compound	symmetry	system	theory	ε(2+/1+) − E_v [eV]	E_c − ε(2+/1+) [eV]	ε(1+/1−) − E_v [eV]	E_c − ε(1+/1−) [eV]
La6WO12	R-3	Mg on La's site	r2SCAN with HSE06 band edges	0.71	3.86	1.31	3.26